The reaction Si2H6(g) → Si2H5* + H* (dissociative adsorption) at the two atoms of one dimer (bare Ge and bare Ge) on clean Ge(001)-2×1, strained by +1.5% in its plane (2.64 nm² cell) was studied in r2SCAN+rVV10, where its d(Si–Ge) at the TS (bond formed) equals 2.76 angstrom, its d(H–Ge) at the TS (bond formed) equals 1.69 angstrom, its TS bond length of the Si–H bond that is cleaved equals 1.76 angstrom and its lower bound on the magnitude of the imaginary frequency at the transition state equals 197 1/cm. Within r2SCAN+rVV10, the reaction SiHCl3(g) → SiHCl2* + Cl* (dissociative adsorption) at two neighbouring rebonded atoms at a step's foot (bare Ge and bare Ge) on stepped silicon (001)-(2×1) surface, rebonded SB edge structure, all other surface sites capped by H (4.73 nm² supercell) is found to have a d(Si–Ge) at the TS (bond formed) of 2.86 angstrom, a d(Cl–Ge) at the TS (bond formed) of 2.78 angstrom, a TS bond length of the Si–Cl bond that is cleaved of 2.13 angstrom and a lower bound on the magnitude of the imaginary frequency at the transition state of 77 1/cm.